Computed values

Within PBE, the (001) facet of Ruddlesden-Popper Sr2MnO4 (12.5 Å film) (remark: not the ground state) is found to have a surface energy γ of 0.5 J m-2. The (111) surface of CaF2 (Fm-3m) (6.3 Å film) was studied in PBE, where its surface energy γ equals 0.4 J m-2. As measured, it has a surface energy of 0.45 J/m² (fluorite, single crystal, (111) face, cleavage). The (100) facet of YSc2InN4 (I-4m2) (6.9 Å film) was studied in PW91 (remark: doubtful: it includes the strain energy of another functional's geometry), where its surface energy γ equals 1.0 J m-2. The (010) facet of Hf2TiCN2 (Imm2) (6.8 Å film) was studied in MACE-MPA-0 (machine-learned potential), where its surface energy γ equals 1.6 J m-2. The (100) facet of Fe2GaAs (P2_1) (9.1 Å film) was studied in PET-OMat-S (machine-learned potential), where its surface energy γ equals 1.2 J m-2. The (11-20) facet of FeCoSi4 (R-3m) (7.6 Å film) was studied in r2SCAN (remark: doubtful), where its surface energy γ equals 1.8 J m-2. Within PBE, the (110) facet of FeCoPd2 (Pmmm) (4.4 Å film) is found to have a surface energy γ of 1.6 J m-2. Within PET-OMat-S (machine-learned potential), the (100) surface of NbNiAl2 (I-4m2) (7.6 Å film) is found to have a surface energy γ of 1.7 J m-2. Within PBEsol, the (010) facet of PtNiSi2 (Pmn2_1) (5.4 Å film) (remark: doubtful: it includes the strain energy of another functional's geometry) is found to have a surface energy γ of 2.1 J m-2. The (11-20) facet of Ga3Al2P2As3 (R3m) (8.0 Å film) was studied in SevenNet-l3i5 (machine-learned potential), where its surface energy γ equals 0.7 J m-2. The (11-20) facet of GaAlAsSb (R3m) (12.6 Å film) was studied in rSCAN (remark: doubtful: it includes the strain energy of another functional's geometry), where its surface energy γ equals 0.6 J m-2. The (0001) facet of trigonal Te (9.9 Å film) was studied in PET-OMat-S (machine-learned potential), where its surface energy γ equals 0.3 J m-2. The (100) facet of ZrTi2N3 (C2/m) (19.6 Å film) was studied in PET-OMat-S (machine-learned potential), where its surface energy γ equals 0.9 J m-2. Within PBE, the (111) facet of CaF2-type CoSi2 (18.4 Å film) (remark: doubtful: it includes the strain energy of another functional's geometry) is found to have a surface energy γ of 1.5 J m-2. The (010) facet of AgAlSSe (Cc) (12.2 Å film) was studied in LDA (remark: doubtful: it includes the strain energy of another functional's geometry), where its surface energy γ equals 0.5 J m-2. Within CHGNet 0.3.0 (machine-learned potential), the (010) facet of Al6As2PSb3 (Cm) (6.2 Å film) is found to have a surface energy γ of 0.4 J m-2. Within PET-OMat-S (machine-learned potential), the (110) surface of β-brass (CuZn) (Pm-3m) (10.3 Å film) is found to have a surface energy γ of 1.1 J m-2. The (11-20) facet of InAlPSb (P3m1) (6.5 Å film) was studied in PET-OMAD-S (machine-learned potential), where its surface energy γ equals 0.6 J m-2. The (001) facet of ZrTiO4 (P2/c) (10.3 Å film) was studied in PBE, where its surface energy γ equals 1.0 J m-2. The (11-20) surface of CoCuSi4 (R-3m) (5.8 Å film) was studied in PBE (remark: doubtful: it includes the strain energy of another functional's geometry), where its surface energy γ equals 1.3 J m-2. The (11-20) facet of rhombohedral Al4C3 (5.0 Å film) was studied in PBEsol, where its surface energy γ equals 2.1 J m-2. Within PET-OMat-S (machine-learned potential), the (101) facet of NaGaTe2 (I4/mcm) (7.8 Å film) is found to have a surface energy γ of 0.3 J m-2. Within MACE-MPA-0 (machine-learned potential), the (111) facet of Cu (Fm-3m) (12.4 Å film) is found to have a surface energy γ of 1.2 J m-2. As measured, Cu (Fm-3m) has a mean surface energy of 1.78 J/m². Within PBE, the (111) facet of awaruite (Ni3Fe) (8.2 Å film) is found to have a surface energy γ of 2.0 J m-2.